DFT results

According to DFT-HSE06, GeN<sub>5</sub>NbY<sub>2</sub> (Cmc2<sub>1</sub>) has a computed E<sub>g</sub>^dir of 1.37 eV and a computed band gap with SOC of 1.09 eV.
At the DFT-r2SCAN level, Y2HfIr4Ga3 (P-4m2) shows a spectral reflectance R(λ) at 450 nm of 52 %, a spectral reflectance R(λ) at 550 nm of 46 %, a spectral reflectance R(λ) at 633 nm of 49 % and a spectral reflectance R(λ) at 650 nm of 50 %.
According to DFT-r2SCAN, ordered Hf<sub>0.25</sub>Zr<sub>0.75</sub>Sb (R3) has a ⟨V<sub>Bader</sub>⟩(Hf) of 17.1 Å3, a ⟨V<sub>Bader</sub>⟩(Zr) of 16.6 Å3 and a ⟨V<sub>Bader</sub>⟩(Sb) of 28.6 Å3.
According to DFT-r2SCAN, CaFeN<sub>4</sub>Nb<sub>2</sub> (Cmcm) has a Fermi-level density of states of 0.19 per eV per atom.